Computed values

rev-vdW-DF2 run on MoNbSe4 (P-6m2), Cl_Se (next to 3 Nb), 25% Cl-doped finished: unit-cell edge length a = 3.314 Å, unit-cell parameter c = 13.01 Å, mean distance between the dopant and its 3 nearest neighbours = 2.531 Å, per-atom volume change ΔV/V0 = -2.637 %
GGA-PBE run on L10 NiFe (P4/mmm), (101) face, 12.3 Å thick layer finished: surface formation energy = 2.1 J/m²
GGA-PBEsol run on MgAg2, film, in (001) orientation,, approximately 10 Å in thickness, {0001}-oriented in the parent hexagonal frame, tin in place of the outermost silver finished: work function = 3.9 eV
PBE+D3(BJ) run on ordered GaTe0.75Se0.25 (P3m1), Te_Se⁰, 32-atom supercell, elemental reference states finished: defect formation energy = 0.4 eV